Crystal  Symmetry  Functional  Result
CrNaRb2I6  C2/m, No. 12  r2SCAN+U+rVV10  distance between the nearest chromium and iodine atoms 2.77 Å; distance between the nearest sodium and iodine atoms 3.10 Å; distance between the nearest rubidium and iodine atoms 3.67 Å
Mn2Co3Ga  Cmmm  r2SCAN  K0 165 GPa
WErO4Cl  C2/m, No. 12  r2SCAN  hole effective mass along [001] 0.56 mₑ
AmLa6O12  R-3, No. 148  r2SCAN  mean atomic volume 16.6 Å^3/atom
Bi2SnAu  P4/nmm, No. 129  r2SCAN+rVV10  bare plasma frequency ωpl 6.03 eV; Fermi-surface rms average of vF 9.45 ×10⁵ m/s; product of electrical resistivity ρ and carrier mean free path λ 13.8 ×10⁻¹⁶ Ω m²; ωp,min 3.11 eV; plasma frequency along the direction where it is highest 7.05 eV; electrical resistivity times electron mean free path (ρ·λ) for transport along the best axis 10.5 ×10⁻¹⁶ Ω m²
Pt2ZrSi  Cmcm  r2SCAN  E_f -1.14 eV atom⁻¹
C9H10CuN6O  P-1, No. 2  r2SCAN+rVV10  hole effective mass along a direction 23° from [11−1] 15 mₑ; effective mass of holes at 8° to the b-axis 22 mₑ
NiLa2P2  P6_3/mmc, No. 194  r2SCAN  ε2^inter(3 eV) 7.4; ε2^inter(5 eV) 8.0
InTi2ScN  P4/mmm, No. 123  r2SCAN  partial DOS of Sc 3d states at EF per eV and Sc atom 0.46; partial DOS of Ti 3d states at EF per eV and Ti atom 0.92; partial DOS of In 5s states at EF per eV and In atom 0.006; partial DOS of In 5p states at EF per eV and In atom 0.068; partial DOS of N 2p states at EF per eV and N atom 0.057
IrRuYSi2  I-4m2, No. 119  r2SCAN  electric field gradient Vzz at Si 1.17 ×10²¹ V/m²; quadrupole asymmetry parameter for silicon 0.62
ZnPd2Ba6  P-31m, No. 162  r2SCAN  elastic shear modulus 7.8 GPa; modulus of elasticity in tension 20.1 GPa; Poisson ratio 0.29; D_calc 4.27 g/cm^3; bulk modulus B 16.2 GPa; universal anisotropic index 0.10
UCsSe3  Pm-3m, No. 221  r2SCAN+rVV10  E_f -1.48 eV atom⁻¹
SnIrTi6  Pm-3, No. 200  r2SCAN  logarithmic derivative of the magnetic moment with respect to volume 11.4; bulk modulus B 141 GPa
AuTi3C  P2_1/m, No. 11  r2SCAN  hyperbolic bandwidth 0.00 eV; absorptive part ε2 of the interband dielectric function averaged from 800 to 2500 nm 40
CuCr2WO8  Cmmm  r2SCAN+U  bare plasma frequency ωpl 0.74 eV; Fermi-surface rms average of vF 1.30 ×10⁵ m/s; product of electrical resistivity ρ and carrier mean free path λ 139 ×10⁻¹⁶ Ω m²; ωp,min 0.47 eV; plasma frequency along the direction where it is highest 1.04 eV; electrical resistivity times electron mean free path (ρ·λ) for transport along the best axis 80.1 ×10⁻¹⁶ Ω m²
Au3La2Ca  P4/mmm, No. 123  r2SCAN  density of states at the Fermi energy 0.69 per eV per atom